Simulation summary

We ran r2SCAN on tetragonal Pd<sub>5</sub>Mg<sub>4</sub>Sc [P4/mmm, #123] (remark: metallic, and in good metals electrons carry most of the heat) and found that its ratio of bulk to shear moduli (K/G) is 3.37, its longitudinal elastic wave velocity (v<sub>l</sub>) is 4.62 km/s, its transverse speed of sound is 2.13 km/s, its v<sub>m</sub> is 2.40 km/s, its Debye temperature is 283 K and its minimum lattice contribution to the thermal conductivity is 0.77 W/(m K).
When monoclinic CoNiTe<sub>4</sub> [C2/m, #12] is calculated with r²SCAN+rVV10 (remark: metallic, and in good metals electrons carry most of the heat), the ratio of bulk to shear moduli (K/G) is 2.23, the longitudinal elastic wave velocity (v<sub>l</sub>) is 3.25 km/s, the transverse speed of sound is 1.72 km/s, the v<sub>m</sub> is 1.93 km/s, the Debye temperature is 203 K and the minimum lattice contribution to the thermal conductivity is 0.47 W/(m K).
We ran r2SCAN on monoclinic RhAgS<sub>2</sub> [P2<sub>1</sub>/m, #11] and found that its ratio of bulk to shear moduli (K/G) is 3.90, its longitudinal elastic wave velocity (v<sub>l</sub>) is 4.73 km/s, its transverse speed of sound is 2.07 km/s, its v<sub>m</sub> is 2.34 km/s, its Debye temperature is 259 K and its minimum lattice contribution to the thermal conductivity is 0.68 W/(m K).
We ran r2SCAN on orthorhombic In<sub>4</sub>AuEu [Cmcm, #63] (remark: metallic, and in good metals electrons carry most of the heat) and found that its ratio of bulk to shear moduli (K/G) is 2.34, its longitudinal elastic wave velocity (v<sub>l</sub>) is 3.13 km/s, its transverse speed of sound is 1.63 km/s, its v<sub>m</sub> is 1.83 km/s, its Debye temperature is 186 K and its minimum lattice contribution to the thermal conductivity is 0.42 W/(m K).
When Ba2IrGa3 [P63/mmc] is calculated with r2SCAN (remark: metallic, and in good metals electrons carry most of the heat), the ratio of bulk to shear moduli (K/G) is 1.79, the longitudinal elastic wave velocity (v<sub>l</sub>) is 3.28 km/s, the transverse speed of sound is 1.86 km/s, the v<sub>m</sub> is 2.06 km/s, the Debye temperature is 212 K and the minimum lattice contribution to the thermal conductivity is 0.46 W/(m K).
We ran r2SCAN on CePtSn [Pnma] (remark: metallic, and in good metals electrons carry most of the heat) and found that its ratio of bulk to shear moduli (K/G) is 2.56, its longitudinal elastic wave velocity (v<sub>l</sub>) is 3.76 km/s, its transverse speed of sound is 1.91 km/s, its v<sub>m</sub> is 2.14 km/s, its Debye temperature is 223 K and its minimum lattice contribution to the thermal conductivity is 0.52 W/(m K).
We ran r²SCAN+rVV10 on Ag2InGeSe4 [Pmn21] (remark: metallic, and in good metals electrons carry most of the heat) and found that its ratio of bulk to shear moduli (K/G) is 3.88, its longitudinal elastic wave velocity (v<sub>l</sub>) is 3.40 km/s, its transverse speed of sound is 1.49 km/s, its v<sub>m</sub> is 1.68 km/s, its Debye temperature is 168 K and its minimum lattice contribution to the thermal conductivity is 0.40 W/(m K).
We ran r2SCAN on rhombohedral Hf<sub>2</sub>CTe [R3m, #160] (remark: metallic, and in good metals electrons carry most of the heat) and found that its ratio of bulk to shear moduli (K/G) is 1.39, its longitudinal elastic wave velocity (v<sub>l</sub>) is 5.01 km/s, its transverse speed of sound is 3.04 km/s, its v<sub>m</sub> is 3.35 km/s, its Debye temperature is 384 K and its minimum lattice contribution to the thermal conductivity is 0.91 W/(m K).
When tetragonal ScSmGe [I4/mmm, #139] is calculated with r2SCAN (remark: metallic, and in good metals electrons carry most of the heat), the ratio of bulk to shear moduli (K/G) is 1.47, the longitudinal elastic wave velocity (v<sub>l</sub>) is 4.79 km/s, the transverse speed of sound is 2.86 km/s, the v<sub>m</sub> is 3.17 km/s, the Debye temperature is 326 K and the minimum lattice contribution to the thermal conductivity is 0.70 W/(m K).
We ran r2SCAN on ScZr2P [Cmcm] (remark: metallic, and in good metals electrons carry most of the heat) and found that its ratio of bulk to shear moduli (K/G) is 1.86, its longitudinal elastic wave velocity (v<sub>l</sub>) is 5.78 km/s, its transverse speed of sound is 3.23 km/s, its v<sub>m</sub> is 3.60 km/s, its Debye temperature is 393 K and its minimum lattice contribution to the thermal conductivity is 0.92 W/(m K).
When Ba2Fe2OS2F2 [I4/mmm] is calculated with r2SCAN, the ratio of bulk to shear moduli (K/G) is 1.93, the longitudinal elastic wave velocity (v<sub>l</sub>) is 4.97 km/s, the transverse speed of sound is 2.75 km/s, the v<sub>m</sub> is 3.06 km/s, the Debye temperature is 348 K and the minimum lattice contribution to the thermal conductivity is 0.85 W/(m K).
When rhombohedral AlCo<sub>8</sub>Fe<sub>4</sub>Si<sub>3</sub> [R-3m, #166] is calculated with r2SCAN (remark: metallic, and in good metals electrons carry most of the heat), the ratio of bulk to shear moduli (K/G) is 1.83, the longitudinal elastic wave velocity (v<sub>l</sub>) is 7.19 km/s, the transverse speed of sound is 4.04 km/s, the v<sub>m</sub> is 4.50 km/s, the Debye temperature is 601 K and the minimum lattice contribution to the thermal conductivity is 1.7 W/(m K).